DFT results

Eu2H3Br (space group P-3m1, trigonal), (11-20) surface, 7.9-Å-thick slab / r²SCAN / electron affinity (EA): 1.6 eV
γ-PdCl2, sheet, 2-layer / HSE06 / electron affinity (EA): 5.4 eV
beta-As2Te3 (space group R-3m, rhombohedral), sheet, 3-layer / LDA / electron affinity (EA): 4.6 eV
CoAs2O6 (space group P-31m), (11-20) surface, 9.6 Å film / r²SCAN (remark: not the ground state) / electron affinity (EA): 5.4 eV
low cristobalite (SiO2), (001) surface, 7.0-Å-thick slab / SCAN+rVV10 / electron affinity (EA): 4.3 eV; vs measured: SiO2 (phase not stated): electron affinity = 0.9 eV
wurtzite-derived ZnTiN2, (010) surface, 16.2-Å-thick slab / HLE16 / electron affinity (EA): 3.3 eV
Pb5S4Se (space group I4/m), (110) surface, 13.3 Å film / AM05 / electron affinity (EA): 3.3 eV
PbSnSSe (space group R-3m), (10-10) surface, 3.6 Å film / rSCAN / electron affinity (EA): 3.9 eV
AgAlO2, (100) film, about 11 Å thick, with Na for the outermost Ag / HSE06 / electron affinity (EA): 3.6 eV
NaNiO2 (space group P21/c, monoclinic), (110) surface, 11.7-Å-thick slab / r²SCAN / electron affinity (EA): 4.0 eV
Te2Se, neutral Se-on-Te antisite (3-fold site) in a sheet, 48 atoms per supercell / HSE06 (remark: doubtful) / electron affinity (EA): 5.0 eV
MgCd2STe2 (space group P3m1, trigonal), (11-20) surface, 4.4-Å-thick slab / HSE06 / electron affinity (EA): 3.2 eV